## vacuum-separated ZrO2 (112) slab containing 8 cation planes and constructed from the tetragonal structure (space group P42/nmc), indexed on a 3.6 × 3.6 × 5.2 Å cell, with 3 × (O replaced by NH) on each face per 37 Å² cell
r2SCAN+rVV10 results
remark: not checked against measurements
polar displacement of the cations relative to the anions in the film's middle (in-plane magnitude): 0.067 Å
polar displacement of the cations relative to the anions in the film's middle (out-of-plane magnitude): 0.000 Å

## freestanding HfO2 membrane with (010) faces and 6 cation layers, derived from the monoclinic P21/c polymorph, at -1.5% biaxial strain, bare
r2SCAN+rVV10 results
remark: not checked against measurements
polar displacement of the cations relative to the anions in the film's middle (in-plane magnitude): 0.036 Å
polar displacement of the cations relative to the anions in the film's middle (out-of-plane magnitude): 0.000 Å